{"formula": "MgCdSn2Sb4", "sg": "I-4, No. 82", "xc": "SevenNet-l3i5 (machine-learned potential)", "remark": "without LO-TO splitting", "highest Γ-point phonon frequency [1/cm]": 242}
{"formula": "ZrPtCuSn", "sg": "F-43m", "xc": "PBEsol", "remark": "without LO-TO splitting", "highest Γ-point phonon frequency [1/cm]": 163}
{"formula": "CdZn3S3Te", "sg": "Cm, No. 8", "case": "+3% uniaxial strain along [100]", "xc": "PBEsol", "remark": "without LO-TO splitting", "highest Γ-point phonon frequency [1/cm]": 297}
{"formula": "In2AlP3", "sg": "Imm2, No. 44", "xc": "PBEsol", "remark": "without LO-TO splitting", "highest Γ-point phonon frequency [1/cm]": 418}
{"formula": "Nb3MoS8", "sg": "R3m, No. 160", "xc": "GFN1-xTB (tight binding)", "remark": "doubtful: it relaxed to a cell whose proportions differ from the given one's by over 8%; without LO-TO splitting", "highest Γ-point phonon frequency [1/cm]": 363}
{"formula": "Sc4Se3SCl4", "sg": "Fmm2", "case": "+2% biaxial strain in the (001) plane", "xc": "HSE06+D3(BJ)", "remark": "without LO-TO splitting", "highest Γ-point phonon frequency [1/cm]": 331}
{"formula": "Hf3Al2B4", "sg": "R32, No. 155", "case": "+0.8% uniaxial strain along [1-100]", "xc": "PBEsol", "remark": "without LO-TO splitting", "highest Γ-point phonon frequency [1/cm]": 750}
{"formula": "NbRhCu", "sg": "I4mm, No. 107", "xc": "PBEsol", "remark": "without LO-TO splitting", "highest Γ-point phonon frequency [1/cm]": 237}